Simulation summary

compound	symmetry	case	theory	average nearest-neighbour interatomic distance [Å]	separation of the closest pair of atoms [Å]
tetragonal Mn2As(001) slab	P4/nmm	6.3 Å thin film	DFT (PBE)	2.540	2.530